{"compound": "tetragonal Al2CuAgTe4", "space_group": "I-42m, No. 121", "system": "Ag monovacancy (V_Ag), at the defect's most favorable μ limit", "method": "r2SCAN+rVV10 with HSE06 band edges", "formation energy with the Fermi level at midgap [eV]": -0.27}
{"compound": "tetragonal ZnAg2(001) surface", "space_group": "I4/mmm, No. 139", "system": "top layer Ag, then Zn", "method": "r²SCAN", "outward relaxation of surface Ag atoms relative to the slab center [Å]": -0.03}
{"compound": "Bi4Ti3O12", "space_group": "Pc", "system": "O vacancy, site 2a at 0.57 0.46 0.67", "method": "r2SCAN with HSE06 band edges", "remark": "further charges may be stable", "zero-phonon line for hole capture in charge state 0 [eV]": 2.75, "dFC (hole capture, initial charge state 0) [eV]": 0.94, "average phonon energy ⟨ħω⟩ for hole trapping at a defect of charge 0 [meV]": 47, "classical activation barrier to radiationless hole capture at a centre of charge 0 [eV]": 0.88, "vertical emission energy for radiative hole capture by the 0 state [eV]": 1.82, "FWHM at 300 K of the luminescence from hole capture by a centre of charge 0 [eV]": 0.58}
{"compound": "Hf0.375Ti0.625O2", "space_group": "Pbca, No. 61", "system": "random alloy", "method": "HSE", "calculated E_gap with SO coupling [eV]": 4.21, "calculated band gap bowing parameter [eV]": 2.04}
{"compound": "wurtzite GaN", "space_group": "P63mc", "system": "Al on Ga's site next to interstitial N", "method": "HSE", "Eb (> 0 is attractive) for Al_Ga× + N_i••• → (Al_Ga–N_i)••• [eV]": 0.18, "Eb (> 0 is attractive) for Al_Ga× + N_i•• → (Al_Ga–N_i)•• [eV]": 0.08, "Eb (> 0 is attractive) for Al_Ga× + N_i• → (Al_Ga–N_i)• [eV]": 0.08, "Eb (> 0 is attractive) for Al_Ga× + N_i× → (Al_Ga–N_i)× [eV]": 0.15, "Eb (> 0 is attractive) for Al_Ga× + N_i′ → (Al_Ga–N_i)′ [eV]": 0.33}
{"compound": "monoclinic Al2La4O9", "space_group": "P21/c, No. 14", "system": "Mg-on-Al substitution (Mg_Al), site multiplicity 4, Wyckoff letter e, coordinates 0.15 0.19 0.62", "method": "r2SCAN with HSE06 band edges", "remark": "further charges may be stable", "number of unpaired electrons in the 0 charge state": 1, "number of unpaired electrons in the -1 charge state": 0.00}
{"compound": "monoclinic hafnia", "system": "O–Si defect pair (O_i–Si_Hf)", "method": "PBE0", "remark": "some electrons of Si_Hf–O_i(-4) may be the host's own; Si_Hf–O_i(-4) may not be converged", "transition level (−2/−4) above Ev [eV]": 5.74}
{"compound": "cubic RhNbSb(100) surface", "space_group": "F-43m, No. 216", "system": "top layer a half-occupied layer of Rh, then NbSb", "method": "r²SCAN", "local moment on the niobium atoms nearest the surface [Bohr magnetons]": 0.75}